Task: estimate the LAK on r²SCAN geometries result for an O atom (bonded to 1 In, 1 Ga and 1 Zn; 3.67 Å from the defect) at an O vacancy holding one H (charge +1; as H on metal; the missing O was bonded to 2 In and 2 Zn; nearest metals In at 1.9 Å, In at 2.4 Å, Zn at 2.8 Å, Zn at 2.8 Å and Zn at 3.0 Å) in non-crystalline InGaZnO<sub>4</sub> formed by cooling at 270 kelvin per picosecond (remark: such values missed their lab check; a learned potential made the glass).
Answer: quadrupole coupling C_Q of ¹⁷O 4.60 MHz